First-principles data

According to DD-PBE0 on HSE06 geometries, the N(O) defect in alpha-quartz silica (charge +1, spin 1, about C1 symmetry, nucleus: O with 2 Si at 1.58 to 1.64 Å, 2.69 Å from the atom with the most spin) (remark: HSE06, which gave the structure, may spread the hole too far) has an isotropic hyperfine parameter a for ¹⁷O of -0.94 MHz, an axial component of the ¹⁷O hyperfine tensor, (A∥ − A_iso)/2 of -2.04 MHz, a quadrupolar coupling constant χ of oxygen-17 of -5.46 MHz and an atomic spin population (Voronoi partitioning) of 0.021 electrons.
At the rev-vdW-DF2 on r²SCAN+rVV10 geometries level, the reaction Si-O + NH3 → Si-NH2 + H-O of one molecule with one Si-O bond in organosilicate glass (SiCOH) with one methyl group to each Si (modelled as Si22C22O33H66) (at one 1.65 Å bond picked for a low transition state and for a low product, with the attacked Si bonded to 3 O and 1 C, and the leaving O to 2 Si at an angle of 128° to the bond) (remark: the same calculation in r2SCAN+rVV10 missed its lab check on reaction energies; the glass is a bond-switching model) shows an energy change on reaction, starting from the free gas and the gas-free glass (negative when favoured) of -0.13 eV.
At the HSE06 on r²SCAN geometries level, an O atom (bonded to 1 In, 1 Ga and 2 Zn; 2.85 Å from the defect) at interstitial H (charge -1; as H on metal; nearest metals Ga at 1.6 Å, Zn at 1.8 Å, Zn at 2.9 Å, Zn at 3.2 Å and Zn at 3.3 Å) in amorphous InGaZnO4 (a-InGaZnO4) (remark: such values missed their lab check; a learned potential made the glass; the structure isn't a minimum in HSE06; usually not the lowest form at this charge) shows a ¹⁷O quadrupole coupling constant (C_Q) of -2.38 MHz.
According to DFT (PBEsol), cubic indium(III) oxide (indium lattice site with point group C2) has a smallest eigenvalue of the on-site force-constant matrix of In of 12.3 eV/Å², an on-site IFC of In (intermediate axis) of 15.7 eV/Å² and an on-site force constant of In along the stiffest direction of 18.3 eV/Å².